DFT results

Formula, Symmetry, System, Theory, Remark, Surface energy [J/m²]
ScGe2, Cmcm, (021) surface, DFT (r2SCAN), -, 1.14
Ag2CdSiS4, I-42m, (001) surface, r2SCAN+rVV10, may be polar, 1.28
orthorhombic BeSiN2, Pna21, (320) surface, DFT (r2SCAN), may be polar, 2.67
Ag2AlBSe4, I-4, (101) surface, DFT (r2SCAN), -, 0.29